{"compound": "orthorhombic Li₁₁Co₂O₈", "space_group": "Pmm2", "method": "r2SCAN+U", "mean Bader charge (Li) [e]": 0.88, "mean Bader charge (Co) [e]": 1.35, "mean Bader charge (O) [e]": -1.55}
{"compound": "trigonal GaSb₄Te₇", "space_group": "P3̄m1", "method": "r2SCAN+rVV10", "electrons per atom (filled shells, Ga 4s)": 1.5, "band centre from the Fermi level (filled shells, Ga 4s) [eV]": -5.27, "electrons per atom (filled shells, Ga 4p)": 1.7, "electrons per atom (filled shells, Sb 5s)": 1.9, "band centre from the Fermi level (filled shells, Sb 5s) [eV]": -9.06, "electrons per atom (filled shells, Sb 5p)": 2.8}
{"compound": "monoclinic Ta₄Ru₅Rh", "space_group": "C2/m", "method": "r2SCAN", "electrons per atom (filled shells, Ta 5d)": 3.7, "band centre from the Fermi level (filled shells, Ta 5d) [eV]": -3.45, "electrons per atom (filled shells, Ru 4d)": 7.3, "band centre from the Fermi level (filled shells, Ru 4d) [eV]": -3.12, "electrons per atom (filled shells, Rh 4d)": 8.2, "band centre from the Fermi level (filled shells, Rh 4d) [eV]": -3.31}
{"compound": "tetragonal Mg₂RhZn₆", "space_group": "P4₂/mnm", "method": "r2SCAN", "nearest neighbours (Mg–Rh) [Å]": 2.69, "nearest neighbours (Mg–Zn) [Å]": 2.71, "nearest neighbours (Zn–Zn) [Å]": 2.72}
{"compound": "monoclinic Na₃PaNp₂S₆", "space_group": "C2/m", "method": "r2SCAN", "resistivity times mean free path along worst axis [×10⁻¹⁶ Ω m²]": 134, "spin polarisation of current [%]": 100}
{"compound": "cubic Sr₄MgFe₃O₁₂", "space_group": "Im3̄m", "method": "r2SCAN+U", "reflectance (450 nm) [%]": 43, "reflectance (550 nm) [%]": 27, "reflectance (633 nm) [%]": 21, "reflectance (650 nm) [%]": 20}
{"compound": "Ba6Sr2RhAu", "space_group": "Fm-3m", "method": "r2SCAN", "wavelength (dip in reflectance) [nm]": 460, "reflectance (dip in reflectance) [%]": 43}
{"compound": "orthorhombic Pr₂PuN₄", "space_group": "Pbam", "method": "r2SCAN", "volume [Å³ per atom]": 15.6}
{"compound": "orthorhombic Au₄In₂SnBi", "space_group": "Fmmm", "method": "r2SCAN", "states at the Fermi level per eV per atom of its element (Bi 6p)": 0.63}
{"compound": "Zr5Co2Ir", "space_group": "I4/mcm", "method": "r2SCAN", "states at the Fermi level per eV per atom of its element (Zr 4d)": 0.91, "states at the Fermi level per eV per atom of its element (Co 3d)": 0.65, "states at the Fermi level per eV per atom of its element (Ir 5d)": 0.22}
{"compound": "orthorhombic Rb₅VO₄F₂", "space_group": "Amm2", "method": "r2SCAN", "distance to the next valence band [eV]": 0.01}
{"compound": "RuPdZnSn", "space_group": "Pmmm", "method": "r2SCAN", "states at the Fermi level per eV per atom of its element (Ru 4d)": 0.72, "states at the Fermi level per eV per atom of its element (Pd 4d)": 0.23, "states at the Fermi level per eV per atom of its element (Zn 3d)": 0.008, "states at the Fermi level per eV per atom of its element (Sn 5s)": 0.029, "states at the Fermi level per eV per atom of its element (Sn 5p)": 0.30}
{"compound": "monoclinic Li₂HPO₃·H₂O", "space_group": "P2₁/c", "method": "r2SCAN+rVV10", "formation energy [eV per atom]": -1.82}
{"compound": "tetragonal Ca₂BeGe₂O₇", "space_group": "P4̄2₁m", "method": "r2SCAN", "volume [Å³ per atom]": 12.3}
{"compound": "Rb3La2NpSe6", "space_group": "C2/m", "method": "r2SCAN+rVV10", "electron density of states mass [m_e]": 0.88, "effective density of conduction states at 300 K [per cm³]": 2.1e+19, "distance to the next conduction band of its spin [eV]": 0.24, "distance to the conduction bottom of the other spin [eV]": 0.14, "hole mass [m_e]": 4.2, "hole density of states mass [m_e]": 3.4}
{"compound": "monoclinic C₄H₁₂N₂S₂Zn", "space_group": "C2/c", "method": "r2SCAN+rVV10", "energy above hull [meV/atom]": 107, "cohesive energy [eV/atom]": 3.88, "density [g/cm³]": 1.77}
{"compound": "orthorhombic Ti₃Sn₂O₁₀", "space_group": "Cmm2", "method": "r2SCAN", "electrons per atom (filled shells, Ti 3d)": 1.9, "band centre from the valence band top (filled shells, Ti 3d) [eV]": -3.54, "electrons per atom (filled shells, Sn 5s)": 0.6, "band centre from the valence band top (filled shells, Sn 5s) [eV]": -6.81, "electrons per atom (filled shells, Sn 5p)": 0.8, "band centre from the valence band top (filled shells, Sn 5p) [eV]": -4.34}
{"compound": "MnRh2", "space_group": "Pnma", "method": "r2SCAN", "formation energy [eV per atom]": -0.27}
{"compound": "monoclinic MnPd₆Sb₂", "space_group": "C2/m", "method": "r2SCAN", "formation energy [eV per atom]": -0.42}
{"compound": "cubic Mo₃Ru", "space_group": "Pm3̄n", "method": "r2SCAN", "nearest neighbours (Mo–Mo) [Å]": 2.48, "nearest neighbours (Mo–Ru) [Å]": 2.77}
{"compound": "orthorhombic pentacopper silicide (Cu₅Si)", "space_group": "Cmmm", "method": "r2SCAN", "nearest neighbours (Cu–Si) [Å]": 2.49, "nearest neighbours (Cu–Cu) [Å]": 2.50}
{"compound": "ScCu4Zn", "space_group": "F-43m", "method": "r2SCAN", "plasma frequency [eV]": 4.72, "rms Fermi velocity [×10⁵ m/s]": 4.93, "resistivity times mean free path [×10⁻¹⁶ Ω m²]": 11.3}
{"compound": "AgSbTe", "space_group": "C2/m", "method": "r2SCAN+rVV10", "unscreened plasma energy of free electrons [eV]": 2.20, "least unscreened plasma energy over polarisations [eV]": 1.41, "lowest plasmon [eV]": 14.03, "sunlight absorbed by an opaque piece [%]": 52, "daylight through a 10 nm film [%]": 18, "width of hyperbolic range [eV]": 0.00}
{"compound": "Na6CuF8", "space_group": "I4/mmm", "method": "r2SCAN", "mean electron effective mass [electron masses]": 17.00}
{"compound": "orthorhombic BaTb₂Te₄", "space_group": "Pnma", "method": "r2SCAN+rVV10", "nearest neighbours (Tb–Te) [Å]": 3.05, "nearest neighbours (Ba–Te) [Å]": 3.53}
{"compound": "monoclinic CaSn₃O(PO₄)₃", "space_group": "P2₁/m", "method": "r2SCAN", "electrons per atom (filled shells, O 2p)": 4.9, "band centre from the Fermi level (filled shells, O 2p) [eV]": -5.79}
{"compound": "tetragonal NbAuAl", "space_group": "I4mm", "method": "r2SCAN", "computed band gap with spin-orbit coupling [eV]": 0.00}
{"compound": "Nb5Bi4", "space_group": "I4/m", "method": "r2SCAN", "field gradient Vzz (Bi) [×10²¹ V/m²]": -36.2, "field gradient's asymmetry (Bi)": 0.19, "quadrupole coupling size (Bi) [MHz]": 370, "highest NQR line (Bi) [MHz]": 61.4}
{"compound": "monoclinic Y₂SnSe₄", "space_group": "C2/m", "method": "r2SCAN+rVV10", "energy above hull [meV/atom]": 70, "cohesive energy [eV/atom]": 4.91, "density [g/cm³]": 4.97, "formation energy with spin-orbit coupling [eV/atom]": -1.628}
{"compound": "monoclinic ordered PbHf₀.₂Ti₀.₈O₃", "space_group": "Cm", "method": "r2SCAN", "electrons per atom (filled shells, Ti 3d)": 2.0, "band centre from the valence band top (filled shells, Ti 3d) [eV]": -3.59, "electrons per atom (filled shells, O 2p)": 4.9, "band centre from the valence band top (filled shells, O 2p) [eV]": -2.80}
{"compound": "triclinic C₇H₁₄CdN₂O₁₁P₂", "space_group": "P1̄", "method": "r2SCAN+rVV10", "nearest neighbours (P–O) [Å]": 1.51, "nearest neighbours (Cd–O) [Å]": 2.25}
{"compound": "monoclinic Bi₇Fe₃Ti₃O₂₁", "space_group": "Cm", "method": "r2SCAN+U shifted to the HSE06 gap", "onset of direct absorption at 1 per μm [eV]": 3.85, "computed onset above band gap [eV]": 0.50, "onset of direct absorption at 10 per μm [eV]": 4.34, "direct absorption at 589 nm [per μm]": 0.00, "efficiency of an ideal solar cell 0.5 μm thick by direct absorption [%]": 0.3}